Calculated properties

Formula & Space group & Functional & Remark & Highest zone-center phonon frequency [cm-1] \\
\hline
tetragonal BaCa2NP & P4/mmm, tetragonal & SevenNet-l3i5 (machine-learned potential) & without LO-TO splitting & 332 \\
CaYCu2Sn2 & P-3m1 & PET-MAD-S 1.6 (machine-learned potential) & without LO-TO splitting & 199 \\